Computed values

Hg3SnF6 (#205) by r²SCAN => mean atomic volume 19.8 Å3/atom
Cs3BiBr6 (P42/m) by r²SCAN+rVV10 (remark: without LO-TO splitting) => highest-frequency Γ mode without LO–TO splitting 160 cm-1
Ta2VSi (#121) by r²SCAN => ΔE_f -0.39 eV/atom
CrOsAs4 (#10) by r²SCAN => hole effective mass in the heaviest direction 2.78 m0, energy separation between the highest and second-highest valence bands at the VBM k-point 0.73 eV, smallest vertical gap to the next band up among states near the conduction band edge 0.02 eV, smallest energy separation to the next band among states near the valence band maximum 0.51 eV
KTa2S4 (Pmm2) by isotropic Eliashberg theory in r²SCAN => T_c (iso. Eliashberg, r2SCAN) 3.3 K
LiPd (#187) by r²SCAN => ρ(300 K) 3.0 μΩ·cm
RbTaOCl4 (#13) by r²SCAN+rVV10 (remark: without LO-TO splitting) => highest-frequency Γ mode without LO–TO splitting 601 cm-1
ThCr2Si2-type LaPd2As2 by r²SCAN => r2SCAN plasma frequency 4.14 eV, line resistivity at 8 nm linewidth and 300 K (square cross-section, r2SCAN) 44.7 μΩ·cm, phonon contribution to the resistivity at 77 K (Ziman formula, r2SCAN meta-GGA) 9.02 μΩ·cm, temperature coefficient of resistivity (TCR) due to electron-phonon scattering at 300 K, calculated with r2SCAN 0.34 % per K, τ_Drude (300 K, r2SCAN) 6.9 fs, ρ_max/ρ_min over crystal directions 1.67